Calculated properties

compound  symmetry  system  theory  remark  principal ²⁷Al hyperfine coupling of smallest magnitude [MHz]  intermediate-magnitude principal value of the ²⁷Al hyperfine tensor [MHz]  principal ²⁷Al hyperfine coupling of largest magnitude [MHz]
wurtzite AlN  P63mc  Co substituting for Al, charge -2, spin 1, about C1 symmetry, nucleus: Al with 4 N at 1.81 to 1.94 Å, 3.01 Å from the atom with the most spin  HSE06  the isotropic part lacks core polarization  1.39  1.51  3.90
theta-Al2O3  -  defect pair of Ga substituting for Al and Hf substituting for Al, charge 0, spin 1/2, on the Al site with 4 O at a mean 1.77 Å and the Al site with 6 O at a mean 1.93 Å, about C1 symmetry, nucleus: Al with 6 O at 1.80 to 2.01 Å, 4.42 Å from the atom with the most spin  HSE06  this charge is never the stable one; the isotropic part lacks core polarization  31.1  31.3  36.6